Calculated properties

crystal & symmetry & case & method & remark & result \\
\hline
tetragonal Hf$_2$Sn & I4/mmm & - & r²SCAN & - & average DOS within approximately ±0.2 eV of the Fermi level 0.452 states/eV per atom; average electron speed at the Fermi level 3.554 10⁵ m/s; G$_{VRH}$ 52.37 GPa; Hill Young's modulus E$_H$ 137.3 GPa; C$_{11}$ 156.5 GPa; C$_{12}$ 129.5 GPa \\
Nb3Mo5 & P-4m2 & - & HISS & - & average DOS within approximately ±0.2 eV of the Fermi level 0.423 states/eV per atom \\
tetragonal LaCo$_2$Ga$_2$B & P4/mmm & under +2.25% shear between [100] and [001] & r²SCAN & - & average DOS within approximately ±0.2 eV of the Fermi level 0.406 states/eV per atom; degree of spin polarisation around E$_F$ 41.32 %; maximum spin magnetic moment on a single atom 0.917 μ_B; energy relative to the unstrained structure 2.117 meV/atom; shearing stress 1.992 GPa \\
rhombohedral PtCo$_3$Si$_4$ & R3 & - & r2SCAN+rVV10 & - & average DOS within approximately ±0.2 eV of the Fermi level 0.424 states/eV per atom \\
CrB-type niobium monoboride & Cmcm & (010)-plane biaxial strain: +4.5% & r2SCAN+SOC & - & average DOS within approximately ±0.2 eV of the Fermi level 0.223 states/eV per atom; average electron speed at the Fermi level 5.287 10⁵ m/s; energy relative to the unstrained structure 82.89 meV/atom; mean in-plane stress (negative in compression) 23.91 GPa \\
trigonal Ga$_2$AlBSb$_4$ & P3m1 & - & r²SCAN & - & average DOS within approximately ±0.2 eV of the Fermi level 0.031 states/eV per atom \\
Zr2SSeTe2 & P3m1 & - & rVV10 & - & average DOS within approximately ±0.2 eV of the Fermi level 0.218 states/eV per atom; G$_{VRH}$ 18.37 GPa; Hill Young's modulus E$_H$ 46.24 GPa; C$_{11}$ 84.63 GPa; C$_{12}$ 21.29 GPa; C$_{13}$ 14.24 GPa \\
rhombohedral Co$_3$Ag$_3$O$_4$ & R$\bar{3}$m & - & PBEsol+SOC & not the ground state & average DOS within approximately ±0.2 eV of the Fermi level 1.073 states/eV per atom; maximum spin magnetic moment on a single atom 2.133 μ_B; largest orbital moment magnitude on any atom 0.135 μ_B \\
tetragonal Sc$_2$CuSn & P4/mmm & - & r²SCAN & - & average DOS within approximately ±0.2 eV of the Fermi level 0.704 states/eV per atom; average electron speed at the Fermi level 3.164 10⁵ m/s; Drude plasma energy ħω_p averaged over directions 3.487 eV; ω$_p$ (basal plane) 3.939 eV; bare c-axis plasma frequency ω$_p$,c 2.336 eV; ⟨ρλ⟩ (orientational average) 15.95 10⁻¹⁶ Ω m² \\
hexagonal tantalum monosulfide (TaS) & P6$_3$/mmc & - & r²SCAN & - & average DOS within approximately ±0.2 eV of the Fermi level 0.571 states/eV per atom; average electron speed at the Fermi level 6.534 10⁵ m/s \\
tetragonal ordered W$_{1.5}$Mo$_{1.5}$Al & P$\bar{4}$m2 & - & r2SCAN+SOC & - & average DOS within approximately ±0.2 eV of the Fermi level 0.800 states/eV per atom \\
orthorhombic Ta$_4$Pd$_5$Pt & Cmmm & - & HSE06 & - & average DOS within approximately ±0.2 eV of the Fermi level 0.493 states/eV per atom \\
cubic trinickel aluminide (Ni$_3$Al) & Fm$\bar{3}$m & - & GGA-PBEsol & - & average DOS within approximately ±0.2 eV of the Fermi level 0.732 states/eV per atom; average electron speed at the Fermi level 2.950 10⁵ m/s \\
CdWN2 & P63/mmc & - & HSE06 & - & average DOS within approximately ±0.2 eV of the Fermi level 0.071 states/eV per atom \\
trigonal Pt$_3$SSe$_5$ & P3m1 & - & HSE06+D3(BJ) & doubtful: it relaxed to a cell whose proportions differ from the given one's by over 8% & average DOS within approximately ±0.2 eV of the Fermi level 0.165 states/eV per atom \\
orthorhombic nickel monoboride (NiB) & Pnma & - & GGA-PBEsol & - & average DOS within approximately ±0.2 eV of the Fermi level 0.406 states/eV per atom; G$_{VRH}$ 120.7 GPa; Hill Young's modulus E$_H$ 316.6 GPa; relative energy vs. the Cmcm polymorph 3.70 meV/atom; isotropic Poisson ratio (VRH) 0.311; polycrystalline longitudinal elastic wave velocity v$_l$ 7.754 km s⁻¹ \\
LiTi2Ir3 & P4/mmm & - & vdW-DF & - & average DOS within approximately ±0.2 eV of the Fermi level 0.372 states/eV per atom \\
orthorhombic Mo$_4$Rh$_3$Pt & Fmm2 & - & GGA-PBEsol & - & average DOS within approximately ±0.2 eV of the Fermi level 0.625 states/eV per atom; G$_{VRH}$ 167.1 GPa; Hill Young's modulus E$_H$ 422.7 GPa; isotropic Poisson ratio (VRH) 0.265; polycrystalline longitudinal elastic wave velocity v$_l$ 6.390 km s⁻¹; polycrystalline transverse sound velocity 3.613 km s⁻¹ \\
Nb2ZnCl6 & C2/m & on the lattice of Nb2CdCl6 & r2SCAN+D3(BJ) & - & average DOS within approximately ±0.2 eV of the Fermi level 0.272 states/eV per atom \\
tetragonal NbPt$_3$ & P4/mmm & keeping the MoPt$_3$ lattice & r²SCAN & - & average DOS within approximately ±0.2 eV of the Fermi level 0.697 states/eV per atom; average electron speed at the Fermi level 6.347 10⁵ m/s \\
hexagonal MoVP & P$\bar{6}$2m & keeping the NbVP lattice & PBEsol+SOC & - & average DOS within approximately ±0.2 eV of the Fermi level 0.906 states/eV per atom \\
rhombohedral YZrFeAl$_3$ & R3m & - & PBEsol+SOC & - & average DOS within approximately ±0.2 eV of the Fermi level 1.005 states/eV per atom; maximum spin magnetic moment on a single atom 2.051 μ_B; largest orbital moment magnitude on any atom 0.079 μ_B \\
TiV2CN2 & P-3m1 & on the lattice of TiNb2CN2 & GGA-PBEsol & - & average DOS within approximately ±0.2 eV of the Fermi level 0.765 states/eV per atom; Drude plasma energy ħω_p averaged over directions 4.986 eV; ω$_p$ (basal plane) 5.153 eV; bare c-axis plasma frequency ω$_p$,c 4.636 eV; ⟨ρλ⟩ (orientational average) 7.281 10⁻¹⁶ Ω m²; ab-plane ρ × λ 6.964 10⁻¹⁶ Ω m² \\
Sc2AlGa & P4/mmm & on the lattice of Sc2ZnGa & HSE06 & - & average DOS within approximately ±0.2 eV of the Fermi level 0.317 states/eV per atom; average electron speed at the Fermi level 5.087 10⁵ m/s \\